the reaction Al(CH3)3* → Al(CH3)2* + CH3* on Mo(321) precovered with 3.6 N(CH3)2 per nm², 1.11 nm² cell | optB88-vdW//rev-vdW-DF2 (remark: the same calculation in rev-vdW-DF2 missed its lab check on clean surfaces' barriers; the layer rearranges into a higher form than its reference, and a lower one may exist) | apparent activation barrier, referenced to the gas-phase reactant: -0.48 eV
the reaction Ru(Me-amd)2(CO)2* → Ru(CH3NC(CH3)NCH2)(Me-amd)(CO)2* + H* on Ru(0001) precovered with 12.6 Si per nm², 1.59 nm² cell, Me-amd: N,N'-dimethylacetamidinate | RPBE//rev-vdW-DF2 (remark: the layer has a lower arrangement that the search missed; the surface itself rearranges; the search may have missed a lower arrangement of the layer) | apparent activation barrier, referenced to the gas-phase reactant: 0.83 eV